Simulation summary

formula	space group	method	remark	log moment slope with log volume	hydrostatic bulk modulus [GPa]
Zr6GeTe2	P-62m	r²SCAN	-	0.84	121
Ta2Ni3Al	P6_3/mmc	r²SCAN	-	2.70	213
SmTiGe	I4/mmm	r²SCAN	4f moments left out	0.42	85.3
NiPt3	Imm2	r²SCAN	-	0.49	235
LaMnAl4	Pmma	r²SCAN	-	1.67	72.7
ZrMoMn	Imma	r²SCAN	-	1.77	148
Mn2CrSe4	P-1	r²SCAN	-	0.37	54.3
Mn6Si5	Ibam	r²SCAN	-	0.93	157